When MgZrOsSn [F-43m] is calculated with DFT-HSE06, the calculated min. direct gap is 1.03 eV.